DFT results

## Ta5NbC3 (Cm)
LAK results
remark: doubtful: it includes the strain energy of another functional's geometry
ΔE_mix vs. P3̄1m Nb₂C and P3̄1m Ta₂C: -0.507 meV/atom